Calculated properties

formula & symmetry & case & functional & remark & total spin moment m$_s$ of the cell [Bohr magnetons] & max. atomic spin moment m$_s$ [Bohr magnetons] \\
\hline
HfZrSe4 & P-3m1 & neutral Cu interstitial, 24-atom cell & PBE+D3(BJ) & doubtful & 0.013 & 0.002 \\
GeSiO4 & C2221 & Ga substituting for Ge, 1 in 4 & WC & - & 0.999 & 0.102 \\
KLiSe & P4/nmm & Zn substituting for Li, 1 in 16 & r²SCAN & doubtful & 1 & 0.234 \\
MgCdSe$_2$ & I$\bar{4}$2d, no. 122 & neutral magnesium vacancy (V$_{\mathrm{Mg}}$), supercell size: 32 atoms & PBE & doubtful & 0.482 & 0.036 \\